Calculated properties

Crystal, Symmetry, System, Functional, Remark, Result
zinc-blende ZnS, F-43m, "Na on Zn's site next to a vacancy of S, charge -1, atom: S with 3 Zn at 2.28 Å and 1 Na at 2.63 Å, 2.6 Å from the defect", r2SCAN ΔSCF, "such values missed their lab check, which had only other elements", ΔEB(S 2p) relative to the perfect crystal -0.96 eV; initial-state contribution to the S 2p core-level shift relative to the perfect crystal -1.07 eV; final-state term of the S 2p CLS (referenced to the defect-free bulk) 0.11 eV
diamond (C), -, "(S_C–S_C) defect complex, charge -2, atom: S with 7 C at 1.67 to 2.11 Å and 1 S at 2.34 Å, part of the defect", PBEsol ΔSCF on r2SCAN geometries, "such values missed their lab check, which had only other elements; one k-point can split like atoms by about 0.3 eV", S 2p binding energy minus that of sulfur substituting for carbon in charge state +2 -7.66 eV
4H-SiC, P63mc, "(S_C–H_i) defect complex, 4H polytype, charge +1, on the C site with 4 Si at 1.89 Å, atom: S with 4 Si at 2.17 to 2.34 Å, part of the defect", r2SCAN ΔSCF, "such values missed their lab check, which had only other elements", S 2p binding energy minus that of sulfur substituting for carbon in charge state +2 -0.82 eV; initial-state contribution to the S 2p core-level shift relative to substitutional S on the C site in charge state +2 -0.81 eV; final-state contribution to the S 2p core-level shift relative to S on the C site in charge state +2 -0.01 eV
m-HfO2, -, "(Ca_Hf–S_O) defect complex, charge 0, on the O site with 3 Hf at 2.04 to 2.14 Å, atom: S with 1 O at 1.70 Å, 3 Hf at 2.51 to 2.69 Å and 1 Ca at 2.67 Å, part of the defect", PBEsol ΔSCF on r2SCAN geometries, "such values missed their lab check, which had only other elements", S 2p binding energy minus that of sulfur substituting for oxygen in charge state 0 2.40 eV